Computed values

We ran OFR2 on Sn2In2Te5 (Cm) and found that its electronic density of states near the Fermi level (within about 0.2 eV) is 0.328 states/eV per atom.

We ran PET-MAD-S 1.6 (machine-learned potential) on A15 trivanadium silicide (Pm-3n) (-2% uniaxial strain along [110]) and found that its lowest optical phonon frequency at Γ (imaginary shown as negative) is 172.5 cm^-1.